DFT results

1. trigonal CdPbF6 in No. 163: HSE06 computed band gap 4.3 eV
2. monoclinic Al4MnZnSe8 in No. 5: HSE06 computed band gap 3.2 eV
3. hexagonal Y4SrSi3O13 in No. 173: HSE06 computed band gap 6.5 eV
4. cubic ZrAlSr2O6 in No. 225: HSE06 computed band gap 0.0 eV
5. rhombohedral ScMn2BiO6 in No. 146: HSE06 computed band gap 1.4 eV
6. trigonal Tc2FeSr3O9 in No. 164: HSE06 computed band gap 0.0 eV
7. monoclinic Sn2PdY2 in No. 12: HSE06 computed band gap 0.0 eV
8. cubic GaBe4Co in No. 216: HSE06 computed band gap 0.1 eV
9. MgCrON in P4/mmm: r2SCAN computed band gap 0.0 eV
10. orthorhombic CrMoB3 in No. 63: r2SCAN computed band gap 0.0 eV
11. Mg3FeCr8O16 in P1: HSE06 computed band gap 3.2 eV
12. orthorhombic Nb2MgO4 in No. 57: GW (G₀W₀@r2SCAN) computed band gap 2.1 eV